Simulation summary

gas-phase dissociative electron attachment e⁻ + Mg(NMe2)2 → Mg(NMe2)⁻ + NMe2
functional: B2GP-PLYP-D3(BJ)//ωB97X-D3(BJ)
remark: not checked against measurements
0 K thermochemical threshold energy: 1.76 eV

clean silicon (001) surface with a 2×1 reconstruction, reaction GeH4(g) → GeH3* + H* (dissociative adsorption; GeH3 goes to the Ga atom and H to the Si atom) at the two atoms of one dimer (bare Si and bare Ga), surface cell area 2.36 nm²
functional: r2SCAN+rVV10
ZPE shift of the forward reaction barrier, from the adsorbed state: -0.13 eV
ZPE(TS) − ZPE(separated reactants): -0.10 eV
ZPE contribution to the adsorption energy of the precursor state before reaction: 0.03 eV
ΔZPE of reaction (separated reactants → product): 0.02 eV

Ru (P63/mmc), Ar on Ru's site at the prismatic ⟨a⟩ edge dislocation, Burgers vector 1/3⟨11-20⟩, line along [0001], glide plane (1-100), one defect per 8.5 Å of line
functional: PBEsol
remark: the same calculation in r2SCAN missed its lab check in other metals
segregation energy to the dislocation, sign chosen so that positive means attraction: 3.48 eV

CH* dissociation to C* and H* on the Al/Sc termination of Al3Sc(111)
functional: rev-vdW-DF2
r(C···H) of the scissile bond in the transition structure: 1.66 Å
magnitude of the TS imaginary frequency with the slab atoms held fixed: 1221 cm^-1
Bader charge on the adsorbate in the transition state (net): -2.68 e
ZPE correction to Ea,fwd: -0.15 eV

bare TiN(100), tetrakis(dimethylamido)molybdenum adsorbed on a full inhibitor layer of acetic acid (bound by AcOH → C2H3O2* + ½ H2; 5.6 per nm²), less one molecule per cell,, 1.78 nm² cell, gas at 10 Pa
functional: transition-state theory on rev-vdW-DF2//r2SCAN+rVV10
remark: not checked against measurements; its electronic state is in doubt; with estimated vibrations
log10(equilibrium coverage) of the molecularly adsorbed species at 250 °C, as a fraction of sites and with reactions neglected: -6.8

isolated neutral Sc–Tc atom pair, lowest state identified, spin-unrestricted SCF
functional: scalar-relativistic r2SCAN
⟨S^2⟩ at 1.2 Å separation: 0.00
⟨S^2⟩ at 1.3 Å separation: 0.00
⟨S^2⟩ at 1.4 Å separation: 0.00
⟨S^2⟩ at 1.5 Å separation: 0.00
⟨S^2⟩ at 1.6 Å separation: 2.01
⟨S^2⟩ at 1.8 Å separation: 2.02

low-density amorphous SiO2 network, one Ne atom, site of lowest insertion energy in one supercell, nearest atom of the unperturbed glass 3 Å from its center, tightest contact Ne–O 3.01 Å, thermal motion neglected
functional: r2SCAN+rVV10
remark: the glass is a bond-switching model
QTAIM charge of Ne: -0.01 e
max. glass-atom displacement: 0.02 Å
distortion energy of the glass matrix: 0.00 eV

Rh on Zr's site in amorphous Zr41Si11N48, mean over sites
functional: RPBE on r2SCAN geometries
remark: not checked against measurements; a learned potential made the glass; some hops don't start from their lowest state; sites were chosen for an easy hop of the host's atom
vacancy exchange barrier with a neighboring Zr vacancy: 1.16 eV

bare (110) face of tungsten, MoO2Cl2 adsorbed on a full inhibitor layer of 3-hexyne (bound by hexyne → C6H9* + ½ H2; 3.4 per nm²), less one molecule per cell,, at a gas pressure of 10 Pa, in a 1.48 nm² simulation cell
functional: transition-state theory on optB88-vdW//r2SCAN+rVV10
remark: not checked against measurements; with estimated vibrations
log10(equilibrium coverage) of the molecularly adsorbed species at 400 °C, as a fraction of sites and with reactions neglected: 0.0

amorphous TiO2 with 4.1 OH per nm², reaction Ru(PhEt)(Et-chd) → Ru(PhEt)* + Et-chd (Ru(PhEt)(Et-chd) = (1-ethyl-1,4-cyclohexadiene)(ethylbenzene)ruthenium), 1.46 nm² cell
functional: HSE06-D3(BJ)//r2SCAN+rVV10
remark: not checked against measurements; its electronic state is in doubt; may be too low, as electrons probably enter the slab's coarsely sampled conduction band; one patch of a glass that a learned potential made
reaction energy including product desorption, relative to the separated reactants: 0.17 eV

B/P co-doped amorphous silica (3 B and 2 P per 14 Si, Si28B6P4O75 supercell), one H2 molecule, bottleneck ring of one model cell (4 Si, 1 B, 2 P, 7 O), center-to-nearest-atom distance 1.96 Å in the undisturbed glass, minimum contact distance 2.35 Å (H···O)
functional: rev-vdW-DF2 on r2SCAN+rVV10 geometries
remark: not checked against measurements; the glass is a bond-switching model
activation energy of permeability (peak of the lowest-barrier path across the glass, gas-phase reference): 0.54 eV
migration barrier from the lowest-energy site to the highest saddle point on the most favorable path through the glass: 0.68 eV

melt-quenched amorphous InGaZnO4 (quench rate 3 K/ps), Ga atom (bonded to 4 O; 3.22 Å from the defect) at interstitial H (charge -1; as a hydroxyl; nearest metals Zn at 2.5 Å, Zn at 2.6 Å, Ga at 2.7 Å, Zn at 2.8 Å and Ga at 3.2 Å)
functional: HSE06 on r2SCAN geometries
remark: such values missed their lab check; a learned potential made the glass; metals trap two of the electrons, and in HSE06 such forms are almost never as stable as charge +1; includes a lasting rearrangement of the glass; the sign means little, as η is near 1
C_Q(⁷¹Ga): 8.6 MHz

a (001) superlattice of anatase TiO2 and SiO2, 3 and 1 cation planes in turn, stress-free, space group C2, the ideal anatase cell's axes a ≤ b, single domain at 0 K and fixed strain
functional: PBEsol
remark: the same calculation in r2SCAN+rVV10 missed its lab check
lowest principal value of the static dielectric constant κ: 14.6
middle eigenvalue of the static dielectric tensor: 21.0
largest principal component of the total (electronic + ionic) static dielectric tensor: 24.4

Mg_Rh in RhAl(110) (Al/Rh-terminated, site depth 0.2 Å), Mg displaced from the lattice site after relaxation
functional: rev-vdW-DF2
height of Mg relative to the top atomic plane of the clean surface: 0.77 Å
shift of Mg from its lattice site: 0.96 Å
distance between Mg and the closest Al atom: 2.82 Å
distance between Mg and the closest Rh atom: 3.00 Å
Bader effective charge of Mg: 1.25 e
largest atomic displacement in the host lattice: 0.16 Å

surface reaction CH2CHCH2(ads) + O(ads) → CH2CCH2(ads) + OH(ads) on Ir(111)
functional: harmonic transition-state theory on RPBE//rev-vdW-DF2
base-10 logarithm of the per-site forward rate constant in s⁻¹ at 200 °C and unit coverages: -1.8
base-10 logarithm of the per-site forward rate constant in s⁻¹ at 300 °C and unit coverages: 0.7
base-10 logarithm of the per-site forward rate constant in s⁻¹ at 400 °C and unit coverages: 2.5
log10 of the reverse rate coefficient in s⁻¹ per surface site at 300 °C, for unit coverages of the reacting species: 2.7

F in place of one Si atom 0.6 Å below the Si-terminated C54-TiSi2(111) surface, axes a < b < c, F relaxes off the site
functional: r2SCAN+rVV10 on rescaled rev-vdW-DF2 geometries
remark: the same calculation in rev-vdW-DF2 missed its lab check on pure metals; the clean surface is partly reconstructed
E_f(F_Si) vs. HF(g) − 0.5 H2(g) and solid Si: -0.68 eV
segregation energy E_seg with respect to the same type of site at a depth of 4.4 Å (negative if this site is favoured): -2.52 eV